First-principles data

At the r²SCAN level, Sr2Zn5In (Cmcm) shows a G-modulus of 24.7 GPa, a Young's modulus of 63.2 GPa, a lateral contraction ratio ν of 0.28, a D_calc of 5.66 g/cm3, a bulk modulus (K) of 47.0 GPa and a universal anisotropy of 0.17.